Calculated properties

Task: estimate the r2SCAN result for the (100) surface plane of N3 Sc2 Y1 in P2₁/m (16.9-Å-thick slab).
Answer: ionization potential (IP) 3.10 eV

Q: What does LDA give for the (110) surface of TaN in I41md (17.4 Å film)?
A: The ionization potential (IP) is 3.49 eV.

Q: What does BLYP+D3 give for the (100) surface of LiCl2 in P-1 (7.0 Å film)?
A: The ionization potential (IP) is 7.00 eV.

Q: What does HSEsol give for the (11-20) surface plane of Hg2 Se1 Te3 Zn2 in P3m1 (10.9-Å-thick slab)?
A: The ionization potential (IP) is 5.63 eV.